With optB88-vdW, we obtain for B2 IrY (space group Pm$\bar{3}$m, #221) an average DOS within approximately ±0.4 eV of the Fermi level of 0.433 states/eV per atom.
With r²SCAN, we obtain for Ga$_{4}$Se$_{3}$S$_{2}$ (space group C2/m, #12) (remark: without LO-TO splitting) a highest optical phonon frequency at Γ of 284 1/cm.